First-principles data

When LaSiO₃F (No. 190) is calculated with r2SCAN, the aa component of the lattice thermal conductivity tensor at 300 K (BTE with r2SCAN force constants) is 2.06 W/(m·K), the BTE-calculated b-direction phonon thermal conductivity κ_ph at 300 K in r2SCAN is 2.06 W/(m·K), the lattice thermal conductivity κ_L in the c direction at 300 K from the phonon BTE with the r2SCAN functional is 1.94 W/(m·K), the phonon mean free path at 50% cumulative lattice thermal conductivity at 300 K (BTE, r2SCAN) is 19.5 nm, the isotopically pure average lattice thermal conductivity at 300 K (r2SCAN, BTE) is 2.04 W/(m·K) and the Γ_4ph/Γ_total of heat-carrying phonons at 300 K (r2SCAN, BTE) is 9.8 %.
When the (11-1) surface of Fe6Ga5 (C2/m) is calculated with r2SCAN, the surface energy σ is 1.71 J m-2.
We ran r2SCAN on LaHS (P63/mmc) and found that its shear modulus of elasticity is 56 GPa and its Young's modulus E is 136 GPa.
When Li2PdGe (F-43m) is calculated with r2SCAN, the net magnetization is 0.00 μ_B/atom.
When Ca2NbO4 (Pbam) is calculated with r2SCAN, the calculated energy band gap is 0.68 eV.
We ran Boltzmann equation in r2SCAN, with In's mass set to 50.9 on indium vanadate-III (temperature: 300, mass of: In, mass: 50.9) and found that its wave-like tunneling fraction of the lattice thermal conductivity at 300 K from the Boltzmann transport equation in r2SCAN with the mass of one element altered is 2.42 %, its relative weight of four-phonon processes in the scattering of heat-conducting phonons at 300 K after changing the mass of one atomic species (r2SCAN Boltzmann transport) is 6.7 %, its Λ_50 at 300 K (phonon BTE, r2SCAN, mass of one element changed) is 49.8 nm, its lattice thermal conductivity along the a axis at 300 K from the Boltzmann transport equation in r2SCAN with the atomic mass of one element changed is 16.24 W/(m·K), its κ_L along b at 300 K (r2SCAN, phonon BTE, modified mass for one element) is 10.74 W/(m·K) and its r²SCAN Boltzmann transport lattice thermal conductivity κ_lat along c at 300 K with an artificial mass for one element is 12.95 W/(m·K).
When YNbNi₂Sn₂ (No. 160) is calculated with strained cells' levels (r2SCAN, without spin-orbit coupling), the deformation potential constant for holes is 2.4 eV.
We ran r2SCAN on the LaPt₂B (0001) surface (No. 180) and found that its workfunction is 3.47 eV.
We ran r2SCAN on BaCdAsH (No. 129) and found that its high-frequency dielectric constant ε_∞ (r2SCAN) is 8.46.
When SiAsS (No. 2) is calculated with r2SCAN+D4, the E_f is -0.37 eV per atom.
We ran HSE06 on Sr₃Ga₂O₆ (No. 166) and found that its calculated energy band gap is 4.42 eV.
We ran Meep, on r2SCAN+U with the gap of HSE06 on Li₂Ni₃F₈ (No. 12) and found that its wire-grid polarisation extinction ratio for 193 nm light is 0.4 dB and its WGP transmittance at 193 nm is 94 %.
We ran r2SCAN, with independent particles on 1T-titanium(IV) sulfide and found that its imaginary part of the film's refractive index at 248 nm is 2.37 and its refractive index n of the film at 248 nm is 2.26.
We ran r2SCAN on NbPt2 (Immm) and found that its theoretical density is 16.90 g/cm^3, its energy relative to competing phases is -46 meV per atom, its cohesive energy (E_coh) is 6.70 eV per atom and its density of states at the Fermi level is 0.53 per eV per atom.
When V₂Ru₂Ge (No. 166) is calculated with r2SCAN, the shear modulus of elasticity is 131 GPa and the Young's modulus E is 336 GPa.
When the ScHf₃N (010) surface (No. 31) is calculated with r2SCAN, the surface energy σ is 1.63 J m-2.
We ran r2SCAN+rVV10 on Sc₄Se₃S₂ (No. 12) and found that its minimum plasma energy ħω_p over all directions is 2.96 eV, its maximum plasma frequency over all directions is 3.50 eV, its ħω_p,a is 3.11 eV, its b-axis plasma frequency is 3.39 eV, its c-axis plasma energy ħω_p is 3.09 eV and its RMS Fermi velocity v_F,rms is 4.67 10⁵ m/s.
We ran HSE06 on inverse trirutile Mn₂TeO₆ (No. 136) and found that its ω_max(Γ) in HSE06 without LO-TO splitting is 783 cm^-1, its IR intensity of the strongest mode (HSE06) is 2849 km/mol per formula unit, its HSE06 total integrated infrared absorption intensity per unit volume is 74.04 km/mol per Å³, its HSE06 intensity of the strongest IR band as a share of the total IR intensity is 39 % and its strongest IR-active phonon frequency from the HSE06 hybrid functional is 490 cm^-1.
When Mn2VO5 (C2/m) is calculated with r2SCAN+U, the net magnetization is 1.12 μ_B/atom.
When the (110) surface of MnCoSi4 (I4/m) is calculated with r2SCAN, the surface energy σ is 1.20 J m-2.
When ScNiAl₂ (No. 63) is calculated with r2SCAN, the atomic volume is 15.8 A^3/atom.
When Na₂ZnGeO₄ (No. 10) (temperature: 300, grain: 20) is calculated with Boltzmann equation in r2SCAN, the r2SCAN BTE lattice thermal conductivity at 300 K, averaged over x, y and z is 6.54 W/(m·K), the lattice contribution to the thermal conductivity along the least conducting axis at 300 K, calculated by solving the BTE with the r²SCAN functional is 4.79 W/(m·K), the ratio of κ_L in the most conductive direction to that in the least conductive at 300 K (Boltzmann transport, r²SCAN) is 1.72, the mean phonon Γ/ω at 300 K (r2SCAN BTE) is 3.06 %, the proportion of κ_L due to wave-like phonon tunnelling at 300 K (Boltzmann equation, r2SCAN) is 6.55 % and the r²SCAN κ_l,avg at T = 300 K and grain size d = 20 nm is 3.58 W/(m·K).
When the AgZn₂InSe₄ (102) surface (No. 121) is calculated with r2SCAN, the E_vac − E_VBM is 5.77 eV.
We ran Boltzmann equation in r2SCAN+U on Cu₂FeO₄ (No. 74) and found that its κ_C/(κ_P + κ_C) at T = 300 K (r2SCAN+U phonon BTE) is 12.99 % and its average frequency-normalised phonon broadening at 300 K from r2SCAN+U Boltzmann transport calculations is 2.98 %.